First-principles data

According to DFT-r2SCAN, La5Ge2C2 (Pbam) has a one-dimensional r.m.s. amplitude of vibration of lanthanum atoms at 0 K of 0.038 Å, a one-dimensional r.m.s. amplitude of vibration of germanium atoms at 0 K of 0.046 Å and a one-dimensional r.m.s. amplitude of vibration of carbon atoms at 0 K of 0.066 Å. According to DFT-r2SCAN, MgRuO4 (P21/c) has a one-dimensional r.m.s. amplitude of vibration of magnesium atoms at 0 K of 0.051 Å, a one-dimensional r.m.s. amplitude of vibration of ruthenium atoms at 0 K of 0.032 Å and a one-dimensional r.m.s. amplitude of vibration of oxygen atoms at 0 K of 0.054 Å. At the DFT-r2SCAN level, MgZn7O8 (Cm) shows a one-dimensional r.m.s. amplitude of vibration of magnesium atoms at 0 K of 0.050 Å, a one-dimensional r.m.s. amplitude of vibration of zinc atoms at 0 K of 0.043 Å and a one-dimensional r.m.s. amplitude of vibration of oxygen atoms at 0 K of 0.054 Å. According to DFT-r2SCAN, YCo4B4 (P42/nmc) has a one-dimensional r.m.s. amplitude of vibration of yttrium atoms at 0 K of 0.034 Å, a one-dimensional r.m.s. amplitude of vibration of cobalt atoms at 0 K of 0.037 Å and a one-dimensional r.m.s. amplitude of vibration of boron atoms at 0 K of 0.059 Å. According to DFT-r2SCAN, MgZrTeO6 (P-31c) has a one-dimensional r.m.s. amplitude of vibration of magnesium atoms at 0 K of 0.057 Å, a one-dimensional r.m.s. amplitude of vibration of zirconium atoms at 0 K of 0.038 Å, a one-dimensional r.m.s. amplitude of vibration of tellurium atoms at 0 K of 0.029 Å and a one-dimensional r.m.s. amplitude of vibration of oxygen atoms at 0 K of 0.054 Å. At the DFT-r2SCAN level, Ag2CdGeS4 (Pna21) shows a one-dimensional r.m.s. amplitude of vibration of silver atoms at 0 K of 0.057 Å, a one-dimensional r.m.s. amplitude of vibration of cadmium atoms at 0 K of 0.048 Å, a one-dimensional r.m.s. amplitude of vibration of germanium atoms at 0 K of 0.042 Å and a one-dimensional r.m.s. amplitude of vibration of sulfur atoms at 0 K of 0.055 Å. At the DFT-r2SCAN level, RbGd3F10 (P63mc) shows a one-dimensional r.m.s. amplitude of vibration of rubidium atoms at 0 K of 0.054 Å, a one-dimensional r.m.s. amplitude of vibration of gadolinium atoms at 0 K of 0.031 Å and a one-dimensional r.m.s. amplitude of vibration of fluorine atoms at 0 K of 0.065 Å. At the r2SCAN+rVV10 level, Bi10Te3 (R-3m) shows a one-dimensional r.m.s. amplitude of vibration of bismuth atoms at 0 K of 0.039 Å and a one-dimensional r.m.s. amplitude of vibration of tellurium atoms at 0 K of 0.041 Å. According to DFT-r2SCAN, Ni2TaAl (Fm-3m) has a one-dimensional r.m.s. amplitude of vibration of nickel atoms at 0 K of 0.050 Å, a one-dimensional r.m.s. amplitude of vibration of tantalum atoms at 0 K of 0.029 Å and a one-dimensional r.m.s. amplitude of vibration of aluminum atoms at 0 K of 0.048 Å. At the DFT-r2SCAN level, RbCuC2 (P42/mmc) shows a one-dimensional r.m.s. amplitude of vibration of rubidium atoms at 0 K of 0.061 Å, a one-dimensional r.m.s. amplitude of vibration of copper atoms at 0 K of 0.059 Å and a one-dimensional r.m.s. amplitude of vibration of carbon atoms at 0 K of 0.074 Å. According to DFT-r2SCAN, high-temperature clinoenstatite (MgSiO3) (C2/c) has a one-dimensional r.m.s. amplitude of vibration of magnesium atoms at 0 K of 0.050 Å, a one-dimensional r.m.s. amplitude of vibration of silicon atoms at 0 K of 0.040 Å and a one-dimensional r.m.s. amplitude of vibration of oxygen atoms at 0 K of 0.054 Å. According to DFT-r2SCAN, vaterite-type GdBO3 (C2/c) has a one-dimensional r.m.s. amplitude of vibration of gadolinium atoms at 0 K of 0.030 Å, a one-dimensional r.m.s. amplitude of vibration of boron atoms at 0 K of 0.049 Å and a one-dimensional r.m.s. amplitude of vibration of oxygen atoms at 0 K of 0.052 Å.